crystal	symmetry	method	average interband contribution to Im(ε) in the 800–2500 nm range
ZrCoGe	P4/nmm, #129	DFT (r2SCAN)	28
Y2CoPtSi4	Amm2, #38	DFT (r2SCAN)	26
Ti2PdPt3	Cmmm	DFT (r2SCAN)	39
SrPdIn2Ge	I4mm, #107	DFT (r2SCAN)	13
LaNbSn3	P63/mmc, #194	DFT (r2SCAN)	25
ZrIr	Cmcm, #63	DFT (r2SCAN)	35
Sc3PtN	Pnma	DFT (r2SCAN)	23
Ru2SnSi	P4/mmm, #123	DFT (r2SCAN)	19
TiMn2B2	I4/mmm, #139	DFT (r2SCAN)	38
Ba2PtSn2	C2/m, #12	DFT (r2SCAN)	18
NbAuAl	I4mm, #107	DFT (r2SCAN)	32
Sc4MgC2Te	P-6m2	DFT (r2SCAN)	30
ThB2C	R-3m, #166	DFT (r2SCAN)	16
Nb6MoRu5	Immm, #71	DFT (r2SCAN)	50
Ca2Bi3	Immm, #71	r2SCAN+rVV10	8.5
Nb5Ir4Au	P4/mmm	DFT (r2SCAN)	36
B2 ZrPd	Pm-3m, #221	DFT (r2SCAN)	25
YScZn2	Fm-3m, #225	DFT (r2SCAN)	12
Ti2AsSe6	C2/m, #12	r2SCAN+rVV10	16
FeRh2Zn	P4/mmm, #123	DFT (r2SCAN)	40
LaAg3Al	I4mm	DFT (r2SCAN)	42
Sr6PdPt	R-3, #148	DFT (r2SCAN)	27
NbS4I	C2/c, #15	r2SCAN+rVV10	1.7
LuNi2SiH	Cmcm	DFT (r2SCAN)	14